DFT results

According to DFT-HSE06, a substitutional technetium impurity at the aluminum site (Tc_Al) in α-aluminium oxide [#167] (charge -1, spin 1/2, about C3 symmetry, nucleus: Al with 6 O at 1.85 to 2.00 Å, 3.54 Å from the atom with the most spin, mean of 3 alike) (remark: the isotropic part lacks core polarization) has a ²⁷Al principal hyperfine constant Aii (smallest in magnitude) of 2.99 MHz, an intermediate-magnitude principal value of the ²⁷Al hyperfine tensor of 3.12 MHz and a principal ²⁷Al hyperfine coupling of largest magnitude of 5.02 MHz.
According to DFT-HSE06, Pt on Al's site in wurtzite AlN [P63mc] (charge -2, spin 1/2, about C1 symmetry, nucleus: Al with 4 N at 1.88 to 1.89 Å, 5.08 Å from the atom with the most spin) (remark: the isotropic part lacks core polarization) has a ²⁷Al principal hyperfine constant Aii (smallest in magnitude) of 7.28 MHz, an intermediate-magnitude principal value of the ²⁷Al hyperfine tensor of 7.32 MHz and a principal ²⁷Al hyperfine coupling of largest magnitude of 9.78 MHz.
According to DFT-HSE06, the complex formed by a substitutional aluminum impurity at the germanium site and a substitutional nitrogen impurity at the oxygen site (Al_Ge–N_O) in alpha-quartz germanium oxide [#152] (charge +1, spin 1/2, about C1 symmetry, nucleus: Al with 3 O at 1.68 to 1.89 Å and 1 N at 1.94 Å, part of the defect, 1.94 Å from the atom with the most spin) (remark: the isotropic part lacks core polarization) has a ²⁷Al principal hyperfine constant Aii (smallest in magnitude) of -16.3 MHz, an intermediate-magnitude principal value of the ²⁷Al hyperfine tensor of -20.7 MHz and a principal ²⁷Al hyperfine coupling of largest magnitude of -22.0 MHz.